LiNbO3-type LiTaO3, gap: HSE06, wavelength: 193, period: 100, width: 30, height: 150
functional: an index that was given by hand
remark: with an index that was given by hand
wire-grid polarizer extinction ratio at 193 nm: 30.4 dB
TM transmittance of the wire-grid polarizer at 193 nm: 28 %
index of refraction of the film at 193 nm: 3.42
k_film(193 nm): 2.24

Ti3CBi [Cmcm, no. 63]
functional: Meep, on r²SCAN+rVV10
wire-grid polarizer extinction ratio at 193 nm: 19.0 dB
TM transmittance of the wire-grid polarizer at 193 nm: 33 %

V2SiO5 [I41/amd]
functional: Meep, on r²SCAN with the gap of HSE06
wire-grid polarizer extinction ratio at 193 nm: 14.5 dB
TM transmittance of the wire-grid polarizer at 193 nm: 43 %

NaV3O7 [Pmmn, no. 59], gap: HSE06, wavelength: 193, period: 100, width: 30, height: 150
functional: Meep, on r²SCAN+U with the gap of HSE06
wire-grid polarizer extinction ratio at 193 nm: 26.4 dB
TM transmittance of the wire-grid polarizer at 193 nm: 25 %

Cu2CoO4 [Fd-3m, no. 227]
functional: Meep, on r²SCAN+U
wire-grid polarizer extinction ratio at 193 nm: 9.5 dB
TM transmittance of the wire-grid polarizer at 193 nm: 40 %

GeSb4Se7 [P-3m1, no. 164], gap: HSE06, wavelength: 193, period: 100, width: 30, height: 150
functional: Meep, on r²SCAN+rVV10 with the gap of HSE06
wire-grid polarizer extinction ratio at 193 nm: 7.9 dB
TM transmittance of the wire-grid polarizer at 193 nm: 22 %

As [Im-3m, no. 229]
functional: Meep, on r²SCAN
wire-grid polarizer extinction ratio at 193 nm: 9.9 dB
TM transmittance of the wire-grid polarizer at 193 nm: 29 %

KAg3Zn2 [Cmcm, no. 63]
functional: Meep, on r²SCAN
wire-grid polarizer extinction ratio at 193 nm: 3.2 dB
TM transmittance of the wire-grid polarizer at 193 nm: 16 %

CoNi7 [Fm-3m]
functional: Meep, on r²SCAN
wire-grid polarizer extinction ratio at 193 nm: 18.3 dB
TM transmittance of the wire-grid polarizer at 193 nm: 29 %

Sc3SbTe2 [Immm, no. 71]
functional: Meep, on r²SCAN+rVV10
wire-grid polarizer extinction ratio at 193 nm: 24.9 dB
TM transmittance of the wire-grid polarizer at 193 nm: 28 %

CdBiSb [P1, no. 1]
functional: Meep, on r²SCAN
wire-grid polarizer extinction ratio at 193 nm: 7.4 dB
TM transmittance of the wire-grid polarizer at 193 nm: 24 %

Mn5ZnGa4 [P4/mmm, no. 123]
functional: Meep, on r²SCAN
wire-grid polarizer extinction ratio at 193 nm: 20.3 dB
TM transmittance of the wire-grid polarizer at 193 nm: 34 %

zinc-blende InAs [F-43m]
functional: Meep, on r²SCAN+rVV10 with the gap of HSE06
wire-grid polarizer extinction ratio at 193 nm: 19.4 dB
TM transmittance of the wire-grid polarizer at 193 nm: 35 %

Sr4GaSn3 [Pmm2, no. 25]
functional: Meep, on r²SCAN
wire-grid polarizer extinction ratio at 193 nm: 10.3 dB
TM transmittance of the wire-grid polarizer at 193 nm: 24 %

Nd6TaO12 [P-1, no. 2]
functional: Meep, on r²SCAN with the gap of HSE06
wire-grid polarizer extinction ratio at 193 nm: 14.0 dB
TM transmittance of the wire-grid polarizer at 193 nm: 30 %

Ba3IrN3 [P6_3/m, no. 176]
functional: Meep, on r²SCAN
wire-grid polarizer extinction ratio at 193 nm: 27.9 dB
TM transmittance of the wire-grid polarizer at 193 nm: 29 %

LiSbTe2 [R-3m, no. 166]
functional: Meep, on r²SCAN+rVV10 with the gap of HSE06
wire-grid polarizer extinction ratio at 193 nm: 3.4 dB
TM transmittance of the wire-grid polarizer at 193 nm: 16 %

BaSrAuN [Cmcm, no. 63]
functional: Meep, on r²SCAN with the gap of HSE06
wire-grid polarizer extinction ratio at 193 nm: 12.5 dB
TM transmittance of the wire-grid polarizer at 193 nm: 28 %

Ti3C2S [P63/mmc]
functional: Meep, on r²SCAN+rVV10
wire-grid polarizer extinction ratio at 193 nm: 24.0 dB
TM transmittance of the wire-grid polarizer at 193 nm: 29 %

rock-salt HgSe
functional: Meep, on r²SCAN
wire-grid polarizer extinction ratio at 193 nm: 10.8 dB
TM transmittance of the wire-grid polarizer at 193 nm: 23 %

CsCl-type CoAl
functional: Meep, on r²SCAN
wire-grid polarizer extinction ratio at 193 nm: 29.0 dB
TM transmittance of the wire-grid polarizer at 193 nm: 28 %

YCo12B6 [R-3m]
functional: Meep, on r²SCAN
wire-grid polarizer extinction ratio at 193 nm: 22.0 dB
TM transmittance of the wire-grid polarizer at 193 nm: 30 %

AgMnInTe3 [Cm, no. 8]
functional: Meep, on r²SCAN with the gap of HSE06
wire-grid polarizer extinction ratio at 193 nm: 23.3 dB
TM transmittance of the wire-grid polarizer at 193 nm: 29 %

Sr2V3O9 [Cc], gap: HSE06, wavelength: 193, period: 100, width: 30, height: 127
functional: Meep, on r²SCAN+U with the gap of HSE06
wire-grid polarizer extinction ratio at 193 nm: 41.7 dB
TM transmittance of the wire-grid polarizer at 193 nm: 34 %